First-principles data

compound, system, functional, remark, initial-state ΔBE(Zn 1s) vs. the Zn mean in the defect-free film [eV], initial-state chemical shift of the Zn 1s XPS binding energy from the same atom's defect-free value [eV]
non-crystalline Ga-Zn oxide of metal composition Ga:Zn = 1:2, "Zn atom (bonded to 4 O; 2.38 Å from the defect) at interstitial H (charge +1; as a hydroxyl; nearest metals Zn at 2.4 Å, Zn at 2.5 Å, Zn at 2.6 Å, Zn at 3.2 Å and Zn at 3.2 Å)", r2SCAN, "not checked against measurements; a learned potential made the glass; without the cell's charged background, about 0.2 eV higher per unit of positive charge; with the core hole its sign may differ", -0.38, 0.05
non-crystalline Ga-Zn oxide of metal composition Ga:Zn = 1:5, "Zn atom (bonded to 4 O; to 5 O without the defect; 2.38 Å from the defect) at an O vacancy holding one H (charge +1; as H on metal; the missing O was bonded to 4 Zn; nearest metals Zn at 1.9 Å, Zn at 2.0 Å, Zn at 2.0 Å, Zn at 2.4 Å and Zn at 3.1 Å)", r2SCAN, "not checked against measurements; a learned potential made the glass; without the cell's charged background, about 0.2 eV higher per unit of positive charge; with the core hole its sign may differ", 0.16, 0.28